DFT results

Calculations on Sr2ZnO2Br2 in C2/m (+0.5% biaxial strain in the (100) plane) with AM05 yield a calculated smallest valence-to-conduction band gap at the same k-point of 3.728 eV. Calculations on La₂CoGa in R3m with PET-OMat-S (machine-learned potential) (remark: without LO-TO splitting) yield a highest Γ-point phonon frequency of 208 cm^-1. With r2SCAN, we obtain for CuMoF6 in R-3 (remark: doubtful: two programs disagree under PBEsol) a lattice constant a of 4.999 Å. With r2SCAN, we obtain for Na₃ScP₂O₈ in C2/m (remark: doubtful) a CBM effective mass of 3.04 mₑ. With HSE06, we obtain for Sr₃AlO in Pm3̄m a lowest zone-centre optic mode frequency (negative when imaginary) of 85.63 cm^-1. With HSE06, we obtain for RuPdNi₂ in P4/mmm (on the lattice of MnPdNi2) (remark: doubtful: it relaxed to a cell whose proportions differ from the given one's by over 8%) a net spin moment of 1.2 μ_B/atom. With LDA, we obtain for BaZn3Si in R3m (on the lattice of BaAu3Si) (remark: doubtful) a D(E) averaged from about 0.2 eV below to about 0.2 eV above E_F of 0.568 states/eV per atom. With HSE06, we obtain for Al₂PAs in P4̄m2 (+2.4% uniaxial strain along [001], other dimensions held) a calculated electronic band gap of 1.9 eV.